According to LDA, Ba4Sn3GeO12 (P1) (remark: doubtful: it includes the strain energy of another functional's geometry) has a formation energy referenced to the P212121 phases of BaGeO3 and BaSnO3 of 7.331 meV/atom.